Crystal & Symmetry & Theory & net spin moment [Bohr magnetons per atom] \\
\hline
Rb2TcBr2Cl4 & I4/mmm & r²SCAN+rVV10 & 0.00 \\
EuCu2Sb2 & P4/nmm & r2SCAN & 0.00 \\
PbVO3 & P4mm & r²SCAN+U & 0.00 \\
triclinic NiRhBO5 & P-1 & r²SCAN+U & 0.13 \\
trigonal TlSrCeCl6 & P-31c & r²SCAN+U & 0.11 \\
monoclinic Na8I3Br4 & C2/m & r²SCAN+rVV10 & 0.06 \\
Na2Cu7O2(SeO3)4Cl4 & P-1 & r²SCAN+U & 0.10 \\
orthorhombic NiRhB & Fdd2 & r2SCAN & 0.00 \\
tetragonal Pd9PtAu2 & P4/mmm & r2SCAN & 0.24 \\
orthorhombic CeAm3As4 & Cmmm & r²SCAN+rVV10 & 2.38 \\
Na2MnBr6 & P21/c & r²SCAN+U+rVV10 & 0.33 \\
rhombohedral Rb2Nb(IO3)6 & R-3 & r2SCAN & 0.04 \\
hexagonal MgMn2C & P63/mmc & r2SCAN & 0.00 \\
monoclinic KMn2VCl8 & C2/m & r²SCAN+U+rVV10 & 0.00 \\
orthorhombic Na2GaCrF8 & Cmmm & r²SCAN+U & 0.25 \\
Li3SrFeN3 & R-3 & r2SCAN & 0.38 \\
NaCrP2S7 & C2 & r2SCAN & 0.00 \\
Mn6FeZnN2 & P4/mmm & r2SCAN & 0.00 \\
monoclinic RbAgCrTe3 & P21/m & r²SCAN+rVV10 & 0.46 \\
HgZnNiF6 & P-31c & r²SCAN+U & 0.00 \\
monoclinic NaNpI4 & C2/m & r²SCAN+rVV10 & 0.67 \\
NiTi4O4(PO4)4 & P21/c & r²SCAN+U & 0.14 \\
orthorhombic CoInGaO4 & Imma & r²SCAN+U & 0.00 \\
tetragonal NiPt12Cu3 & P4/mmm & r2SCAN & 0.00 \\